Simulation summary

compound, symmetry, theory, formation energy [eV atom⁻¹]
trigonal Nb₂RhCu₃Al₂, #156, GGA-PBEsol, -0.2